DFT results

With LAK + Landauer transport, we obtain for interstitial O at the Σ7 (321)[-111] symmetric tilt grain boundary in CsCl-type RuAl (3.0 solute atoms per nm²) (remark: the same calculation in r2SCAN missed its lab check on pure metals' clean boundaries; may not be converged) a specific resistance added to the clean boundary's of 0.030 fΩ m², a specific resistance of 1.21 fΩ m², a mean electron reflection probability of 62.3 % and a Landauer conductance per area of 0.5146 ×10¹⁵ S/m².

Calculations on B at the Σ5 (001) twist grain boundary in bcc Mo (interstitial, 1.01 solute atoms per nm²) with LAK + Landauer transport (remark: the same calculation in r2SCAN missed its lab check on pure metals' clean boundaries; may not be converged) yield a specific resistance added to the clean boundary's of 0.030 fΩ m², a specific resistance of 1.22 fΩ m², a mean electron reflection probability of 59.4 % and a Landauer conductance per area of 0.4855 ×10¹⁵ S/m².

With LAK + Landauer transport, we obtain for the Σ5 (310)[001] symmetric tilt GB in CsCl-type NiAl with P on Ni sites (solute coverage 3.86 atoms/nm²) (remark: the same calculation in r2SCAN missed its lab check on pure metals' clean boundaries; may not be converged) a specific resistance added to the clean boundary's of 0.743 fΩ m², a specific resistance of 1.34 fΩ m², a mean electron reflection probability of 57.2 % and a Landauer conductance per area of 0.4272 ×10¹⁵ S/m².

Calculations on the hcp Ru (10-13)[1-210] symmetrical tilt grain boundary containing Al (sitting substitutionally on Ru positions, solute excess counted as 1.5 solute atoms per nm²) with LAK + Landauer transport (remark: the same calculation in r2SCAN missed its lab check on pure metals' clean boundaries; may not be converged) yield a specific resistance added to the clean boundary's of 0.088 fΩ m², a specific resistance of 0.407 fΩ m², a mean electron reflection probability of 41.9 % and a Landauer conductance per area of 1.030 ×10¹⁵ S/m².

With PBEsol + Landauer transport, we obtain for the silicon-containing Σ = 3 (112)[1-10] symmetrical tilt boundary in face-centred cubic Rh (sitting substitutionally on Rh positions, solute excess counted as 1.41 solute atoms per nm²) (remark: the same calculation in r2SCAN missed its lab check on pure metals' clean boundaries; may not be converged) a specific resistance added to the clean boundary's of 0.058 fΩ m², a specific resistance of 0.443 fΩ m², a mean electron reflection probability of 50.4 % and a Landauer conductance per area of 1.138 ×10¹⁵ S/m².

With PBEsol + Landauer transport, we obtain for interstitial C at the asymmetric 52.2° grain boundary (3 -4 0)/(2 -11 10) (Σ75) in bcc W (site ranked 17 of 135 from the most stable by a learned potential, 0.66 solute atoms per nm²) (remark: the same calculation in r2SCAN missed its lab check on pure metals' clean boundaries) a specific resistance added to the clean boundary's of 0.006 fΩ m², a specific resistance of 1.48 fΩ m², a mean electron reflection probability (incident from the (3 -4 0) grain) of 56.7 %, a mean electron reflection probability (incident from the (2 -11 10) grain) of 57.3 % and a Landauer conductance per area of 0.3843 ×10¹⁵ S/m².

With PBEsol + Landauer transport, we obtain for S at the Σ9 (111)/(-1-15)[1-10] asymmetric tilt grain boundary in fcc Cu (substituting for Cu, 1.0 solute atoms per nm²) (remark: the same calculation in r2SCAN missed its lab check on pure metals' clean boundaries; a lower structure may exist; may not be converged) a specific resistance added to the clean boundary's of 0.126 fΩ m², a specific resistance of 0.270 fΩ m², a mean electron reflection probability (incident from the (111) grain) of 22.7 %, a mean electron reflection probability (incident from the (-1-15) grain) of 23.9 % and a Landauer conductance per area of 0.8623 ×10¹⁵ S/m².

With PBEsol + Landauer transport, we obtain for the L12 Al3Sc Σ5 (210)[001] symmetric tilt boundary with Ru replacing Sc (solute coverage 0.89 atoms/nm²) (remark: the same calculation in r2SCAN missed its lab check on pure metals' clean boundaries; may not be converged; the boundary changed form in its last relaxation) a specific resistance added to the clean boundary's of 0.34 fΩ m², a specific resistance of 1.82 fΩ m², a mean electron reflection probability of 51.3 % and a Landauer conductance per area of 0.2817 ×10¹⁵ S/m².